Simulation summary

## KTlTeSe4 [Cm], neutral Te vacancy, 28-atom cell, from the pure elements
revTPSS results
remark: doubtful: it includes the strain energy of another functional's geometry
formation energy: 1.35 eV